{"formula": "Rb2HgZr3O8", "sg": "R3m", "xc": "DFT (r2SCAN)", "energy above the convex hull [meV atom⁻¹]": 83, "cohesion energy [eV atom⁻¹]": 5.72, "mass density [g/cc]": 5.05, "E_form (SOC) [eV atom⁻¹]": -2.740}
{"formula": "BiVO4", "sg": "Cmcm, #63", "xc": "DFT (r2SCAN)", "energy separation between the two highest valence bands [eV]": 1.27}
{"formula": "Rb2NbI2Cl4", "sg": "Fmmm, #69", "xc": "r²SCAN+rVV10", "abs(m_spin) on Nb (SOC) [μB]": 0.61}
{"formula": "InBF4", "sg": "Pnma, #62", "xc": "DFT (r2SCAN)", "mean atoms-in-molecules (AIM) basin volume for In [Å^3]": 28.2, "mean atoms-in-molecules (AIM) basin volume for B [Å^3]": 1.0, "mean atoms-in-molecules (AIM) basin volume for F [Å^3]": 15.6}
{"formula": "CsTl2ZnBr5", "sg": "I4/mcm, #140", "xc": "r²SCAN+rVV10", "ab-plane effective electron mass [m₀]": 0.64, "effective mass of electrons along the crystallographic c axis [m₀]": 1.6}
{"formula": "Ni6PdPt2", "sg": "P42/mnm, #136", "xc": "DFT (r2SCAN)", "heat of formation [eV atom⁻¹]": -0.1}
{"formula": "V5P2N", "sg": "Pbam, #55", "xc": "DFT (r2SCAN)", "ε2 at 3 eV excluding the intraband (Drude) term": 16, "ε2 at 5 eV excluding the intraband (Drude) term": 10}
{"formula": "Ta2WAu", "sg": "Cmmm, #65", "xc": "DFT (r2SCAN)", "V/N [Å^3/atom]": 17}
{"formula": "KPuCl5", "sg": "C2/c, #15", "xc": "r²SCAN+rVV10 shifted to the HSE06 gap", "n (λ = 589 nm, E at 32° to a)": 1.80, "refractive index at 589 nm at 56° to the c axis": 1.87, "n (E ∥ b, λ = 589 nm)": 1.88}
{"formula": "Ni3IrSb8", "sg": "P2/m, #10", "xc": "DFT (r2SCAN)", "CIE 1976 lightness": 80, "CIELAB a*": -1, "yellowness (b*)": -1, "C*ab": 2}
{"formula": "RbLiTl2Te2", "sg": "Pmc21, #26", "xc": "r²SCAN+rVV10", "heat of formation [eV atom⁻¹]": -0.7}
{"formula": "tvalchrelidzeite (Hg3SbAsS3)", "xc": "r²SCAN+rVV10", "mean energy of the filled arsenic 4s states measured from the valence band edge [eV]": -10.41, "number of 4p electrons per arsenic atom in filled states": 4.0, "mean energy of the filled arsenic 4p states measured from the valence band edge [eV]": -2.36, "number of 3p electrons per sulfur atom in filled states": 4.8, "mean energy of the filled sulfur 3p states measured from the valence band edge [eV]": -2.64}
{"formula": "Cs3Li2PuCl9", "sg": "P-3m1, #164", "xc": "r²SCAN+U", "abs(m_spin) on Pu (SOC) [μB]": 3.67, "net spin moment with SOC [μB per formula unit]": 3.84}
{"formula": "Ti3TaNb4", "sg": "Immm, #71", "xc": "DFT (r2SCAN)", "ε′(633 nm)": -4.6, "absorptive part ε2 of the complex permittivity for 633 nm light": 15}
{"formula": "BiFe(BO3)2", "sg": "R-3", "xc": "hybrid DFT (HSE06)", "theoretical min. direct gap [eV]": 3.20, "theoretical Eg (with SOC) [eV]": 3.08}
{"formula": "Na4VO4(OH)", "sg": "Pnma, #62", "xc": "DFT (r2SCAN)", "mean atoms-in-molecules (AIM) basin volume for Na [Å^3]": 8.4, "mean atoms-in-molecules (AIM) basin volume for V [Å^3]": 7.6, "mean atoms-in-molecules (AIM) basin volume for O [Å^3]": 18.3, "mean atoms-in-molecules (AIM) basin volume for H [Å^3]": 3.5}
{"formula": "TlAg2CeBr6", "sg": "R3, #146", "xc": "r²SCAN+U shifted to the HSE06 gap", "ordinary refractive index at 589 nm": 1.99, "refractive index at 589 nm for light polarized along c": 1.98}
{"formula": "LiLaW2O8", "sg": "P-1, #2", "xc": "r²SCAN shifted to the HSE06 gap", "n (λ = 589 nm, E at 45° to a)": 2.04, "refractive index at 589 nm at 21° to the c axis": 2.08, "n (λ = 589 nm, E at 46° to a)": 2.13}
{"formula": "CaNiAs2", "sg": "I-4m2, #119", "xc": "DFT (r2SCAN)", "reflectivity for light of wavelength 450 nm [%]": 43, "reflectivity for light of wavelength 550 nm [%]": 42, "reflectivity for light of wavelength 633 nm [%]": 38, "reflectivity for light of wavelength 650 nm [%]": 36}
{"formula": "Hg3RuO2F6", "sg": "P-3m1, #164", "xc": "r²SCAN+rVV10", "mean Bader effective charge QB of Hg [e]": 1.18, "mean Bader effective charge QB of Ru [e]": 2.21, "mean Bader effective charge QB of O [e]": -0.90, "mean Bader effective charge QB of F [e]": -0.66}
{"formula": "Au6GaGe", "sg": "P-1, #2", "xc": "DFT (r2SCAN)", "N(EF) [per eV per atom]": 0.25}
{"formula": "Y2PdAu3Al4", "sg": "P-4m2", "xc": "DFT (r2SCAN)", "bulk resistivity times mean free path along the axis where the product is largest [×10⁻¹⁶ Ω m²]": 23.3}
{"formula": "C16H20CuMo6N6O22", "sg": "P-1, #2", "xc": "r²SCAN+rVV10", "closest O–H contact distance [Å]": 0.97, "closest N–H contact distance [Å]": 1.02, "closest C–H contact distance [Å]": 1.08, "closest C–N contact distance [Å]": 1.34, "C–C nearest-neighbor distance [Å]": 1.37, "closest Mo–O contact distance [Å]": 1.70}
{"formula": "Mg4PdPt15", "sg": "P4/mmm, #123", "xc": "DFT (r2SCAN)", "N(EF) [per eV per atom]": 0.84}
{"formula": "Ca2MnRh2", "sg": "Immm, #71", "xc": "DFT (r2SCAN)", "magnitude of the Mn quadrupole coupling constant [MHz]": 66.6, "frequency of the uppermost Mn NQR line [MHz]": 19.1, "Vzz(Rh) [×10²¹ V/m²]": -8.20, "ηQ(Rh)": 0.22}
{"formula": "CaLa3O4Se3", "sg": "Amm2, #38", "xc": "DFT (r2SCAN)", "Vzz(Ca) [×10²¹ V/m²]": 3.26, "ηQ(Ca)": 0.71, "magnitude of the Ca quadrupole coupling constant [MHz]": 3.22, "frequency of the uppermost Ca NQR line [MHz]": 0.653}
{"formula": "YZrAu2", "sg": "Amm2, #38", "xc": "DFT (r2SCAN)", "N(EF) [per eV per atom]": 0.71}
{"formula": "SrYAgTe3", "sg": "P21/m, #11", "xc": "r²SCAN+rVV10", "mean atoms-in-molecules (AIM) basin volume for Ag [Å^3]": 21.3, "mean atoms-in-molecules (AIM) basin volume for Sr [Å^3]": 20.6, "mean atoms-in-molecules (AIM) basin volume for Y [Å^3]": 16.2, "mean atoms-in-molecules (AIM) basin volume for Te [Å^3]": 43.4}
{"formula": "Li7AmO6", "sg": "R3", "xc": "r²SCAN shifted to the HSE06 gap", "photon energy at which the direct absorption coefficient reaches 1 μm⁻¹ [eV]": 3.10, "theoretical onset–gap separation (E_onset − E_gap) [eV]": 0.31, "photon energy at which the direct absorption coefficient reaches 10 μm⁻¹ [eV]": 4.51, "direct-transition absorption coefficient α(589 nm) [per μm]": 0.00, "maximum theoretical PV efficiency for a 0.5-micrometer-thick absorber (direct absorption only) [%]": 3.3}
{"formula": "UCo2Zn20", "sg": "Fd-3m", "xc": "DFT (r2SCAN)", "mean Bader effective charge QB of U [e]": 1.21, "mean Bader effective charge QB of Co [e]": -0.43, "mean Bader effective charge QB of Zn [e]": -0.02}
{"formula": "Fe5Ge2", "sg": "P63cm, #185", "xc": "DFT (r2SCAN)", "number of 3d electrons per iron atom in filled states": 6.8, "occupied Fe 3d band center relative to the Fermi level [eV]": -2.83, "number of 4s electrons per germanium atom in filled states": 1.5, "occupied Ge 4s band center relative to the Fermi level [eV]": -9.87, "number of 4p electrons per germanium atom in filled states": 3.3, "occupied Ge 4p band center relative to the Fermi level [eV]": -4.36}
{"formula": "Tl2Cu3RuF12", "sg": "C2/m, #12", "xc": "DFT (r2SCAN)", "electron m* (∥ b) [m₀]": 2.0, "electron m* at 3° relative to the a axis [m₀]": 11}